Simulation summary

compound, symmetry, system, theory, remark, substitution energy [eV]
Sb2SSeTe, R3m, "Cl substituting for S, under -1.5% of biaxial strain in the (0001) plane, 1 in 7", PET-OMat-S (machine-learned potential), doubtful: it includes the strain energy of another functional's geometry, -0.7
ZrPCl, P3m1, "sulfur dopant on a chlorine site, doped at 1 in 9, biaxially strained by +2.4% in the (0001) plane", DFT (r2SCAN), doubtful: it includes the strain energy of another functional's geometry, 1.6
WMoO6, P4mm, "nitrogen dopant on an oxygen site (next to 1 Mo), substitution level 1/24", DFT-PBEsol, -, 4.6
CdZn2O3, P21, "gallium dopant on a zinc site (site 2 of 2), substitution level 1/8", r2SCAN+rVV10, doubtful: it includes the strain energy of another functional's geometry, -0.7
Zr4C3N, R-3m, "B substituting for C (site 2 of 2), 1 in 12", DFT-PBEsol, -, 1.0
Al5P2As3, R3m, "zinc dopant on an aluminum site (site 3 of 5), substitution level 1/15", DFT-PBEsol, doubtful: it relaxed to a cell whose proportions differ from the given one's by over 8%, 1.2
LiC6, Cmmm, "N substituting for C, 1 in 24", DFT-PBE, -, 1.4
RuCu2Al6, P-3m1, "iron dopant on a ruthenium site, substitution level 1/4", LAK, doubtful: it includes the strain energy of another functional's geometry, 1.5